crystal & symmetry & case & theory & remark & result \\
\hline
Ag (silver) & Fm$\bar{3}$m, cubic & vacancy-mediated La diffusion, on Ag's site, paired with a vacancy of Ag & r2SCAN & - & QTAIM (Bader) net atomic charge of La at the saddle point 1.49 e; transition-state lanthanum magnetic moment 0 μ_B; transition-state relaxation volume 15.2 Å3; shortest La–Ag separation in the transition-state geometry 2.96 Å \\
β-Ga2O3 & C2/m & Au on Ga's site, charge -2, on the Ga site with 6 O at 1.94 to 2.07 Å, atom: O with 2 Ga at 1.86 to 1.88 Å and 1 Au at 2.04 Å, 2.0 Å from the defect & PBEsol ΔSCF on r2SCAN geometries & such values missed their lab check & O 1s core-level shift relative to the same site in the perfect crystal -0.87 eV; O 1s core-level shift with respect to the site-averaged pristine bulk value -1.09 eV \\
HfO$_{2}$(001) (monoclinic, aminated, 3.8 bridging NH$_{2}$ + 3.8 bridging OH per nm²) & - & Cl atom (bonded to B; accepting an H bond from N; one of 2 alike) of intact adsorbed BCl3, coverage 0.95 per nm² & PBEsol ΔSCF on r2SCAN+rVV10 geometries & not checked against measurements; the surface is metastable, as it has a lower form & Cl 2p3/2 core-level shift (CLS) from the line of Cl bound to B in gas-phase BCl$_{3}$ -3.34 eV \\
Si–O bond cleavage by H$_{3}$PO$_{4}$ in the low-k organosilicate cluster model Si(CH$_{3}$)F$_{2}$-OSiH$_{3}$ in aqueous solution & - & 3 further explicit waters, etchant at 1 mol/L, an alternative to the lowest path found, associative path & LC-ωPBE-D3(BJ)/SMD//B3LYP-D4 & this method missed its lab check & overall free-energy barrier ΔG‡ (25 °C, largest climb from the reactants or any earlier minimum) 68.2 kJ mol⁻¹ \\
a-In-Zn-O (cation ratio In:Zn = 1:2) & - & Zn atom (bonded to 4 O; 3.44 Å from the defect) at interstitial H (charge -1; as a hydroxyl; nearest metals Zn at 2.3 Å, Zn at 2.4 Å, In at 2.8 Å, Zn at 3.0 Å and In at 3.0 Å) & r2SCAN & not checked against measurements; a learned potential made the glass; it may ionize in a larger cell; metals trap two of the electrons, and in HSE06 such forms are almost never as stable as charge +1; without the cell's charged background, about 0.2 eV higher per unit of positive charge; with the core hole its sign may differ & initial-state ΔBE(Zn 1s) vs. the Zn mean in the defect-free film 0.04 eV; Zn 1s binding energy shift in the initial-state approximation, relative to the same atom without the defect -0.07 eV \\
tetragonal strontium titanate & I4/mcm, tetragonal & F replacing O paired with a Ti vacancy defect, charge -3, on the O site with 2 Ti at 1.96 Å and 4 Sr at 2.67 to 2.85 Å, atom: O with 1 Ti at 1.78 Å and 4 Sr at 2.51 to 2.78 Å, 2.1 Å from the defect & r2SCAN ΔSCF & such values missed their lab check & O 1s core-level shift relative to the same site in the perfect crystal -0.52 eV; O 1s core-level shift with respect to the site-averaged pristine bulk value -0.52 eV; O 1s BE shift due to initial-state effects, relative to the same lattice site in the pristine bulk -0.56 eV; final-state relaxation contribution to the O 1s BE shift from the perfect-lattice value at the same site 0.04 eV \\
the aqueous cleavage of the Si-P bond of SiF3-PH2 (a cluster model of phosphorus-doped silicon) by HF & - & 3 further explicit waters, etchant at 1 mol/L, associative path & LC-ωPBE-D3(BJ)/SMD//B3LYP-D4 & this method missed its lab check & G$_{rel}$ of the reactant complex (RC) at 25 °C, with the infinitely separated reactants set to zero 36.6 kJ mol⁻¹; Gibbs activation energy ΔG‡ of TS1 measured from the separate reactants (2 H transfers with formation of the Si-F bond, 25 °C) 37.7 kJ mol⁻¹; ΔG for forming the first intermediate, an adduct, from the separate reactants at 25 °C 5.1 kJ mol⁻¹; Gibbs free energy change from the isolated reactants to the second transition state (involving 2 H transfers) at 25 °C 25.7 kJ mol⁻¹; Gibbs free energy of the second intermediate (adduct) relative to the separated reactants at 25 °C -25.8 kJ mol⁻¹; ΔG‡ for Si-O bond formation via TS3 measured from the separated reactants at 25 °C -15.1 kJ mol⁻¹ \\
hydrogen-passivated silicon (111) surface & - & reaction SnCl4(g) + H* → SnCl3* + HCl(g) (exchange with a surface group; the two bonds swap partners) at a surface Si atom, 1.15 nm² cell & HSE06-D3(BJ)//r2SCAN+rVV10 & not checked against measurements; other bonds change too & energy barrier, largest rise from a minimum to a saddle point 1.74 eV; reverse activation energy (largest rise from a minimum to a saddle point) 2.07 eV \\
orthorhombic Hf0.5Zr0.5O2(100) on amorphous SiO2 & - & Zr atom (bonded to 6 O at 2.03 to 2.49 Å and 1 N at 2.06 Å; bonded to the added N; 1.4 Å into the orthorhombic Hf0.5Zr0.5O2 from the interface) at an O vacancy with added N (charge -1; 0.3 Å into the orthorhombic Hf0.5Zr0.5O2 from the interface) in a stack & HSE06 ΔSCF & atoms' shifts narrowly missed their lab check; one small model of the interface; the alloy is an ordered stand-in & ΔE$_{B}$(Zr 3d) relative to the mean defect-free o-Hf$_{0.5}$Zr$_{0.5}$O$_{2}$ line -0.60 eV \\
α-Al2O3 & R-3c & Au on Al's site, charge 0, spin 1, about C3 symmetry, nucleus: Al with 6 O at 1.84 to 1.97 Å, 2.85 Å from the atom with the most spin, mean of 3 alike & HSE06 & - & ²⁷Al nuclear quadrupole coupling constant (NQCC) -2.05 MHz; electric field gradient asymmetry parameter 0.26; Voronoi spin population of the atom -0.004 electrons; integrated s spin density inside the atomic PAW sphere -0.001 electrons; p-orbital spin population in the atom's PAW sphere -0.002 electrons; integrated d spin density inside the atomic PAW sphere -0.001 electrons \\
a-Ga-Zn-O (cation ratio Ga:Zn = 1:1) & - & O atom (bonded to 2 Ga and 2 Zn at 1.88 to 2.11 Å), defect-free, quenched sample 3 & LAK on r2SCAN geometries & such values missed their lab check; a learned potential made the glass; the sign means little, as η is near 1 & ¹⁷O C_Q -2.30 MHz \\
zinc substituting for hafnium near the interface of amorphous HfO$_{2}$ on amorphous In$_{3}$GaZn$_{2}$O$_{8}$ & - & 0.9 Å into the amorphous HfO2 from interface 2, at a site bonded to 8 O & HSE06 & one site in one model; includes a wider rearrangement of the stack; involves a charge at which the stack's own anions bond to each other; not converged with the cell's size; this method missed its lab check & defect effective U parameter centered on charge state +1 -0.24 eV \\
β-Si$_{3}$N$_{4}$(0001) slab capped with 6.0 NH$_{2}$/nm² and 6.0 NH/nm² & - & etch step (*N)2(*NH)ZrF + HF(g) + H2O(g) → (*N)2ZrF2···*NH2 + H2O(g) (HF adding across the Zr-N back bond (to *NH), with H2O as the proton's relay; Zr in place of the reacting Si atom; the site also has a dative bond to *NH), 1.50 nm² cell & HSE06-D3(BJ)//r2SCAN+rVV10 with a ωB97M-V cluster correction & r2SCAN+rVV10 missed its lab check on barriers & ΔE$_{TS}$ vs. isolated reactants -0.72 eV; energy barrier for the back reaction from the adsorbed product complex 1.32 eV \\
hydroxylated α-cristobalite SiO$_{2}$(101) (single silanols, 4.9 OH/nm²) & - & C atom (in a molecule with no bond to the surface; bonded to 3 H and Si; one of 3 alike) of intact adsorbed SiMe3(OH), coverage 0.61 per nm² & PBEsol ΔSCF on r2SCAN+rVV10 geometries & not checked against measurements & core-level C 1s binding-energy shift (relative to C bonded to 3 H and Si in gaseous SiMe3(OH)) 0.07 eV \\
initially bare rutile SnO$_{2}$(110) surface at HBr coverage of 7.0 nm⁻² & - & removal of one surface atom as H2O(g), 1.29 nm² cell & HSE06//r2SCAN+rVV10 & not checked against measurements; a rebuilt layer, which a real surface needn't reach; an upper bound; sensitive to the slab's thickness & minimum removal energy over the sites sampled, any ligands coming from the surface 0.38 eV \\
amorphous 10:1:1 indium-gallium-zinc oxide & - & O atom (bonded to 2 In and 1 Ga; 3.24 Å from the defect) at an O vacancy (charge +2; the missing O was bonded to 2 In and 1 Zn; nearest metals Zn at 1.9 Å, In at 2.2 Å, In at 2.3 Å, In at 3.2 Å and In at 3.5 Å) & LAK on r2SCAN geometries & such values missed their lab check; a learned potential made the glass & ¹⁷O C_Q 4.54 MHz \\
4H-SiC(000$\bar{1}$):H (one H per top C atom) following adsorption of 1.0 O per square nanometre & - & removal of one surface atom as Si(g), 0.98 nm² cell & rev-vdW-DF2//r2SCAN+rVV10 & not checked against measurements; a rebuilt layer, which a real surface needn't reach; an upper bound; on the hexagonally stacked one of this polytype's two terraces & minimum removal energy over the sites sampled, any ligands coming from the surface 8.41 eV \\
adsorbed CH$_{3}$N(CH$_{3}$)CH$_{2}$C(CH$_{3}$)O on Al-terminated Ni$_{2}$Al$_{3}$(10$\bar{1}$1) & - & - & detailed balance with unit sticking on optB88-vdW//rev-vdW-DF2 & the same calculation in rev-vdW-DF2 missed its lab check on binding energies & log10 of the rate constant for desorption in s⁻¹ at 200 °C -14.0; log10 of the rate constant for desorption in s⁻¹ at 300 °C -8.0; log10 of the rate constant for desorption in s⁻¹ at 400 °C -3.8 \\
a-Ga-Zn-O (cation ratio Ga:Zn = 2:1) & - & O atom (bonded to 1 Ga and 3 Zn; 3.44 Å from the defect) at interstitial H (charge +1; as a hydroxyl; nearest metals Ga at 2.3 Å, Zn at 2.6 Å, Zn at 2.6 Å, Ga at 3.1 Å and Zn at 3.1 Å) & r2SCAN & such values missed their lab check; a learned potential made the glass & ¹⁷O C_Q 3.57 MHz; quadrupolar asymmetry parameter η$_{Q}$ 0.37 \\
h-BN & P63/mmc & C on B's site next to C on B's site, at the measured lattice, charge +1, spin 1/2, about C2v symmetry, nucleus: N with 1 C at 1.39 Å and 2 B at 1.46 to 1.47 Å, 1.39 Å from the atom with the most spin, mean of 2 alike & HSE06 & - & smallest-magnitude principal value of the ¹⁴N hyperfine tensor -4.19 MHz; ¹⁴N A-tensor eigenvalue of intermediate magnitude -4.48 MHz; ¹⁴N HFC tensor principal value of greatest magnitude 5.74 MHz; core-polarization contribution to the ¹⁴N isotropic hyperfine coupling constant -2.80 MHz \\
gaseous Ti(OMe)4(AsH3) & - & name: (arsine)tetramethoxotitanium & binary-encounter-Bethe (BEB) theory on G0W0 levels//ωB97X-D3(BJ) & not checked against measurements & total ionization cross section at an incident electron energy of 10 eV 0.0374 Å²; total ionization cross section at an incident electron energy of 12 eV 1.27 Å²; total ionization cross section at an incident electron energy of 15 eV 4.13 Å²; total ionization cross section at an incident electron energy of 20 eV 10.6 Å²; total ionization cross section at an incident electron energy of 30 eV 19.7 Å²; total ionization cross section at an incident electron energy of 50 eV 27.2 Å² \\
bixbyite indium oxide & - & Mg replacing In, on the In site with 6 O neighbours at a mean 2.19 Å, net spin 1 μB at charge 0 and 0 μB at charge -1, in a metastable form at charge -1 & r2SCAN & the same atoms are lower as another defect; the host also self-traps holes; from an extrapolated curve; such barriers missed their lab check, and real ones can be far lower & classical activation energy for hole capture at charge -1, from the CC diagram 0.02 eV; Marcus barrier for hole capture in charge state -1 0.06 eV \\
decomposition of surface-bound SiH$_{3}$Br to surface-bound SiH$_{3}$ and Br on Si-terminated ZrSi$_{2}$(021) (c < a < b) & - & - & harmonic transition-state theory on r2SCAN+rVV10//rev-vdW-DF2 & the same calculation in rev-vdW-DF2 missed its lab check on barriers & log10 of the rate constant of the forward reaction in s⁻¹ at 200 °C 10.5; log10 of the rate constant of the forward reaction in s⁻¹ at 300 °C 10.8; log10 of the rate constant of the forward reaction in s⁻¹ at 400 °C 11.0; common logarithm of the rate constant of the back reaction in s⁻¹ per site, at 300 °C and unit coverages -5.0; common logarithm of the reaction probability per molecule striking the surface from the gas at 300 °C -1.0 \\
a-In-Ga-O (cation ratio In:Ga = 1:2) & - & O atom (bonded to 3 Ga; 2.77 Å from the defect) at interstitial H (charge -1; as H on metal; nearest metals Ga at 1.6 Å, In at 2.5 Å, Ga at 2.7 Å, Ga at 2.8 Å and In at 3.5 Å) & r2SCAN & not checked against measurements; a learned potential made the glass; usually not the lowest form at this charge; includes a lasting rearrangement of the glass; without the cell's charged background, about 0.2 eV higher per unit of positive charge; with the core hole its sign may differ & initial-state ΔBE(O 1s) vs. the O mean in the defect-free film -0.01 eV; O 1s binding energy shift in the initial-state approximation, relative to the same atom without the defect -0.05 eV \\